Simulation summary

Crystal; Symmetry; Case; Method; Remark; net magnetization [μ_B/atom]
cubic VMnFeGa (110); F-43m; film thickness 4.0 Å; BEEF-vdW; doubtful; 0.7
orthorhombic Mn2IrRh2PtAlGa; I2_12_12_1; -; DFT (PBEsol); -; 1.1
tetragonal CoPtCu (110); P4mm; film thickness 3.8 Å; WC; -; 0.7
rhombohedral Fe4Co3; R-3m; -; DFT-LDA; -; 2.2
monoclinic OsHBr2Cl4; C2/m; -; DFT-LDA; -; 0.0
orthorhombic CdNiF4 (010); Cmmm; film thickness 10.4 Å; N12-SX; -; 0.3
orthorhombic CuFeCoSn2; Pmma; -; AM05; -; 0.3
cubic ScFeIrRh; F-43m; -; PBEsol+SOC; -; 1.1